First-principles data

## rhombohedral Ti4TaV3C4 (space group R3m, No. 160), neutral vacant vanadium site (Va_V), periodic cell with 24 atoms
HISS results
mean density of states in a window of roughly ±0.4 eV centred on EF: 0.437 states/eV per atom

## HfZrTi3N5 (space group R3m), neutral H interstitial, 40-atom cell, from the pure elements
PBEsol results
energy of formation: 1.62 eV